Calculated properties

At the HSE06 level, SrMg2Hg2 (I4/mmm) shows a density of states within about 0.2 eV of the Fermi energy of 0.489 states/eV per atom, a C11 of 30.56 GPa, a C12 of 42.84 GPa, a C13 of 33.60 GPa, a C33 of 59.67 GPa and a C44 of 23.61 GPa. At the PBEsol level, NiCo5Al4 (P4/mmm) (at 5 GPa) shows a magnetic moment of 0.22 μB per atom. According to LDA, ScNbO4 (Cmmm) (remark: without LO-TO splitting) has a highest phonon wavenumber at q = 0 (without LO–TO splitting) of 820 cm^-1. At the PBEsol level, Pt6AgAu (P4/mmm) (-3% biaxial strain in the (001) plane) shows a density of states within about 0.2 eV of the Fermi energy of 0.970 states/eV per atom and an avg. in-plane stress (+ = tension) of -8.523 GPa. According to PBEsol, MnV2S2Se2 (C2/m) (spins parallel) has a lattice parameter a of 12.37 Å, a unit-cell parameter b of 3.183 Å, a cell parameter along the c axis of 5.906 Å, a theoretical density of 5.957 g/cm^3 and a mean nearest-neighbour (NN) spacing of 2.380 Å. According to PBEsol, Hf2MnRh (P4/mmm) has a C33 of 340.7 GPa, a C44 of 65.08 GPa, a Poisson's ratio (Hill) of 0.319, an aggregate compressional wave velocity V_P of 4.712 km s⁻¹, a transverse sound velocity v_t of the polycrystalline aggregate of 2.428 km s⁻¹ and an elastic Debye temperature θ_D of 322.3 K. At the LDA level, TaTiNbW4Cr (R-3m) (R-3m order with 100% unlike pairs) (remark: doubtful: it includes the strain energy of another functional's geometry) shows a relative energy vs. R3m ordering of -0.686 meV atom⁻¹. At the HSE06+BSE level, Na2HCl (P4/mmm) shows a median of the energy distribution of optical transitions of 5.209 eV. At the HSE06 level, Li2SiSe3 (Cmc21) shows a formation enthalpy of -0.99 eV atom⁻¹. At the PBEsol level, Ni5GaP (P4/mmm) shows a C33 of 324.0 GPa, a C44 of 111.2 GPa, a Poisson's ratio (Hill) of 0.297, an aggregate compressional wave velocity V_P of 6.415 km s⁻¹, a transverse sound velocity v_t of the polycrystalline aggregate of 3.449 km s⁻¹ and an elastic Debye temperature θ_D of 512.9 K. According to BEEF-vdW, CrNi2Al3 (P4/mmm) (+2% biaxial strain in the (001) plane) (remark: not the ground state) has a magnetic moment of 0.00 μB per atom. According to r2SCAN+rVV10, K3LuH2F4 (C2/m) (remark: doubtful) has an electron effective mass of 1.53 m_0.